Within HSE06 on r2SCAN geometries, a Zn atom (bonded to 4 O; 2.92 Å from the defect) at interstitial H (charge -1; as a hydroxyl; nearest metals Ga at 2.4 Å, Zn at 2.5 Å, Zn at 2.9 Å, Zn at 2.9 Å and Ga at 3.1 Å) in amorphous InGaZnO4 (cooled at 3 K/ps) (remark: such values missed their lab check; a learned potential made the glass; metals trap two of the electrons, and in HSE06 such forms are almost never as stable as charge +1) is found to have an electric quadrupole interaction constant C_Q(⁶⁷Zn) of -10.6 MHz.